Calculated properties

Ce-doped tetragonal ZrO2 (P42/nmc) with 6.25% of the cation sites substituted (polar-phase (001) in-plane lattice, ε_∥ = -1%, this phase in its lowest-energy epitaxial orientation, single quasirandom Zr30Ce2O64 supercell) was studied in r2SCAN+rVV10 (remark: not checked against measurements), where its theoretical energy gap (counting any defect levels) equals 2.80 eV.
the reaction CH2NCH2* → CH2NCH* + H* on Ir(111) was studied in harmonic transition-state theory on rev-vdW-DF2 (remark: this method missed its lab check on barriers), where its base-10 logarithm of the forward reaction rate constant in s⁻¹ at 200 °C equals 9.0, its base-10 logarithm of the forward reaction rate constant in s⁻¹ at 300 °C equals 9.7, its base-10 logarithm of the forward reaction rate constant in s⁻¹ at 400 °C equals 10.2 and its log10 of the reverse rate constant in s⁻¹ at 300 °C, per site at unit coverages equals 6.5.
Within r2SCAN+rVV10, monoclinic (P21/c) HfO2 with uncompensated vacancies on 1.56% of the O sites (clamped to the polar phase's (111) plane at +2% biaxial strain, in its own lowest orientation, Hf32O63 cell) (remark: not checked against measurements) is found to have a mean static relative permittivity at constant strain of 18.5, a static κ normal to the film at fixed strain, with the long axis about 55° and the 2-fold axis about 55° off the film normal and the normal in the obtuse angle of 19.3, a direction-averaged optical permittivity of 4.88, a lowest principal static dielectric constant at constant strain of 15.4, a middle principal static relative permittivity at fixed strain of 19.7 and a maximum principal value of the clamped static dielectric tensor (constant strain) of 20.3.
Within PBEsol, helium interstitial migration in Mo (path: the lowest for long-range travel) (remark: this method missed its lab check) is found to have a pressure derivative of the migration barrier, dE_m/dP of 0.2 Å3, a rate of change of the diffusion barrier with equibiaxial tensile strain in the (110) plane, lowest value over orientations of -34 meV/%, a biaxial strain sensitivity of the activation energy for migration, (110) plane, tension positive, signed maximum over orientations of 6 meV/%, a min. dE_m/dε over orientations (uniaxial stress ∥ [100], tensile ε > 0) of -15 meV/% and a largest (most positive) strain coefficient of the migration energy among orientations, under uniaxial tension along [100] of 4 meV/%.
Within BEEF-vdW on rescaled rev-vdW-DF2 geometries, Cl in place of one Si atom 3.2 Å below the Si-terminated Mo3Si(110) surface (remark: the same calculation in rev-vdW-DF2 missed its lab check on pure metals) is found to have a ΔE for host + HCl(g) → host with Cl replacing one Si + ½ H2(g) + Si(s) of 5.47 eV.
N2 adsorbed on Si-terminated PtSi(011) (axes b < a < c) was studied in detailed balance with unit sticking on optB88-vdW//rev-vdW-DF2 (remark: the same calculation in rev-vdW-DF2 missed its lab check on binding energies), where its log10 of the thermal desorption rate constant k_des in s⁻¹ at 200 °C equals 11.9, its log10 of the thermal desorption rate constant k_des in s⁻¹ at 300 °C equals 12.0 and its log10 of the thermal desorption rate constant k_des in s⁻¹ at 400 °C equals 12.0.
The reaction O-H* + O-Sn(NMe2)3* → (O)2Sn(NMe2)2* + HNMe2 (later ligand exchange; following O-H* + Sn(NMe2)4 → O-Sn(NMe2)3* + HNMe2; the grafted Sn is bonded to two O of the surface) on amorphous InGaZnO4 with 6.9×10¹⁴ OH/cm² (1.16 nm² slab cell) was studied in transition-state theory on rev-vdW-DF2//r2SCAN+rVV10 (remark: r2SCAN+rVV10 missed its lab check on barriers; one patch of a glass that a learned potential made; the products lie above the transition state), where its log10[k(100 °C)/s⁻¹] equals 4.6, its log10[k(200 °C)/s⁻¹] equals 6.2, its log10[k(300 °C)/s⁻¹] equals 7.2 and its log10[k(400 °C)/s⁻¹] equals 7.9.
Within r2SCAN+rVV10, a freestanding (011)-oriented HfO2 thin film 8 cation layers thick, cut from the ferroelectric orthorhombic Pca2_1 phase (polar axis: c, biaxial strain: +1.5%, adsorbates per 38 Å² cell: 1 OH⁻ (positive face) + 1 H⁺ (negative face)) (remark: not checked against measurements; sensitive to the arrangement of H; the k-mesh can miss a band edge) is found to have an ionisation potential at the positive polar surface of 6.99 eV, an ionization energy of the negative polar surface of 5.42 eV, an electron affinity of the positive polar surface of 3.09 eV, an EA of the negatively polarized surface of 1.52 eV and a theoretical energy gap (counting any surface states) of 3.90 eV.